formula	space group	functional	result
cubic LaRu	No. 221	GGA-PBE	theoretical density 8.82 g/cm3; formation energy ΔEcp relative to the most competing phases 169 meV per atom; cohesive energy 5.51 eV/atom; D(EF) 0.75 per eV per atom
cubic RaPd₂	No. 227	GGA-PBE	volume per atom 23.1 Å³/atom